DFT results

gaseous CO2, name: carbon dioxide; ωB97X-D3(BJ); distance between the central C atom and a coordinating O atom: 1.159 Å; O-C-O bond angle: 180 deg
gaseous CO2⁻, doublet, anion of: carbon dioxide; ωB97X-D3(BJ) (remark: the ion is at best metastable); distance between the central C atom and a coordinating O atom: 1.230 Å; O-C-O bond angle: 137 deg
gaseous HCOCl, name: formyl chloride; ωB97X-D3(BJ); carbon–oxygen distance: 1.180 Å; carbon–hydrogen distance: 1.097 Å; carbon–chlorine distance: 1.761 Å; angle between the C–Cl and C–H bonds: 110 deg; angle between the C–Cl and C–O bonds: 123 deg; angle between the C–H and C–O bonds: 126 deg